| formula | space group | functional | remark | magnetization M [μB/atom] |
|---|---|---|---|---|
| BiCo2GaO5 (bismuth cobalt gallium oxide) | Cmcm | r²SCAN+U+rVV10 | - | 0.0 |
| scheelite hafnium germanate | - | DFT-r2SCAN | - | 0.0 |
| CrRuF8 | P-1 | r²SCAN+U+rVV10 | - | 0.0 |
| ZrWSe4 (zirconium tungsten selenide) | Pmmn | r²SCAN+rVV10 | - | 0.0 |
| Ni3CuCd4Zn4 intermetallic | Amm2 | r²SCAN+rVV10 | - | 0.0 |
| Li4Fe3CoAs4 (lithium iron cobalt arsenide) | P-42m | DFT-r2SCAN | - | 0.1 |
| Pt2ScInTe5 (platinum scandium indium telluride) | P3m1 | r²SCAN+rVV10 | - | 0.0 |
| ZrSi6 | Pmma | DFT-r2SCAN | - | 0.0 |
| SrMnGe (strontium manganese germanide) | P4/nmm | DFT-r2SCAN | - | 0.0 |
| ScTi2Mn intermetallic | Pmmn | DFT-r2SCAN | - | 0.0 |
| Na2NiCoO4 | P2/m | DFT-r2SCAN | the magnetic order is undecided | 0.1 |
| TiCu3P2 (titanium copper phosphide) | Pmn21 | r²SCAN+rVV10 | - | 0.0 |